First-principles data

* Fe6As4O15 (P-1): r2SCAN density ρ 3.96 g/cc, energy relative to competing phases 47 meV atom⁻¹, cohesive energy 4.76 eV/atom